{"formula": "monoclinic BiBa2SbO5", "sg": "P21, #4", "xc": "LDA", "energy relative to the composition-weighted average of Ba2Bi2O5 and Ba2Sb2O5 in their P21/c forms [meV per atom]": -9.364}